Computed values

Formula; Symmetry; Theory; Hole mass (harmonic mean over directions) [m_e]
CsInTe; P3m1, no. 156; AK13; 1.932